Simulation summary

zinc-blende ZnS, Ruᵢ defect; DD-RSH-CAM; distance from the Ru atom to its nearest neighbour, S (charge +2) 2.56 Å; distance from the Ru atom to its nearest neighbour, S (charge +1) 2.55 Å; distance from the Ru atom to its nearest neighbour, Zn (charge 0) 2.49 Å